DFT results

| formula | system | method | remark | result |
|---|---|---|---|---|
| CHCCHCHCCH* → CHCCHCHCC* + H* on Ru(10-11) | - | r²SCAN+rVV10//rev-vdW-DF2 | not checked against measurements | reaction energy (each species adsorbed separately) -0.32 eV |
| CH2C(O)CC(C)O* → CHC(O)CC(C)O* + H* on Mo(321) | - | RPBE//rev-vdW-DF2 | not checked against measurements | reaction energy (each species adsorbed separately) -0.62 eV |
| α-cristobalite SiO2(101) with 4.9 single silanols per nm² | reaction O-Mg(C5H5)* + NH3 → O-Mg(NH2)* + CpH (co-reactant's ligand exchange; following O-H* + MgCp2 → O-Mg(C5H5)* + CpH; the grafted Mg is bonded to one O and one OH of the surface), 1.63 nm² cell | ωB97M-V//r²SCAN+rVV10 | not checked against measurements; other bonds change too | reaction energy (from the separated reactants to the separated products) -0.63 eV; reaction energy (from the separated reactants to the adsorbed products, before desorption) -1.24 eV; desorption energy of the gaseous product 0.61 eV |